{"formula": "LaFAt2", "sg": "R3m", "case": "2D slab, 2L", "xc": "rVV10", "remark": "doubtful: the result may have an error that comes from the set-up or the analysis", "electron affinity [eV]": 3.82}
{"formula": "In7GaAs8", "sg": "I-4m2", "case": "Zn substituting for In (site 3 of 3), 1 in 14", "xc": "DFT-r2SCAN", "remark": "doubtful: it includes the strain energy of another functional's geometry", "substitution energy [eV]": 0.64}
{"formula": "ordered Ba0.5Sr0.5F", "sg": "R-3m", "case": "(11-20) surface, thickness t = 6.6 Å", "xc": "DFT-r2SCAN", "mean distance to the nearest neighbour [Å]": 2.432, "distance between the film's outermost nuclei [Å]": 4.393, "shortest distance between two atoms [Å]": 2.357}
{"formula": "Ba3Au4Cu2", "sg": "C2/m", "case": "(001) surface, thickness t = 8.7 Å", "xc": "DFT (LDA)", "remark": "doubtful: it includes the strain energy of another functional's geometry", "surface energy [J/m2]": 0.82}
{"formula": "GdScGe", "sg": "I4/mmm", "case": "(100) surface, thickness t = 4.2 Å", "xc": "DFT-r2SCAN", "work function [eV]": 3.20}
{"formula": "SrSeO3", "sg": "Pnma", "case": "(100) surface, 18.7 Å film", "xc": "DFT (LDA)", "remark": "doubtful: it includes the strain energy of another functional's geometry", "surface energy [J/m2]": 0.39}
{"formula": "HfTiSnS6", "sg": "P3m1", "case": "neutral Hf vacancy, 36-atom cell, from the pure elements", "xc": "r2SCAN+D3(BJ)", "remark": "doubtful", "formation energy [eV]": 9.86}
{"formula": "TiWGe2Si2", "sg": "F222", "xc": "HISS", "volume [Å³/atom]": 14.3}
{"formula": "BiTaO4", "sg": "Pnc2", "case": "neutral V_{O} (3-fold site), 24-site supercell, all Δμ = 0 relative to the elemental phases", "xc": "DFT-PBEsol", "formation energy [eV]": 4.48}
{"formula": "InGa5Sb6", "sg": "P2", "case": "Si_{Sb} (next to 3 Ga and 1 In), substitution level 1/12", "xc": "DFT-PBEsol", "remark": "doubtful", "substitution energy [eV]": 0.63}
{"formula": "Pd5AuSb", "sg": "P4/mmm", "xc": "DFT-PBEsol", "calculated band gap [eV]": 0.00}
{"formula": "Ag2HgGeS2Te2", "sg": "Fmm2", "xc": "DFT-HSE06", "density of states within about 0.4 eV of the Fermi level [states/eV per atom]": 0.029}
{"formula": "Ag2CuAlSn", "sg": "Fmm2", "xc": "rVV10", "density [g/cm³]": 7.371, "mean distance to the nearest neighbour [Å]": 2.787, "lattice constant a [Å]": 4.165, "lattice constant b [Å]": 12.65, "lattice constant c [Å]": 21.80, "mean distance from Sn to its 8 nearest neighbours [Å]": 3.136}
{"formula": "SrIrNiSb2", "case": "thin (100)-oriented layer, roughly 11 angstroms thick, using the ordered phase's crystallographic axes, outermost iridium atoms replaced by rhodium", "xc": "DFT-PBEsol", "mean distance to the nearest neighbour [Å]": 2.656, "height between the outermost atoms [Å]": 9.684, "distance from a replaced site to the nearest atom of the rest of the film [Å]": 2.538}
{"formula": "BaTa3NbO6", "sg": "Pmmm", "xc": "TM", "density of states within about 0.4 eV of the Fermi level [states/eV per atom]": 0.219}
{"formula": "Sr4Au6AlGa", "sg": "Fmm2", "xc": "HSE12s", "calculated band gap [eV]": 0.00}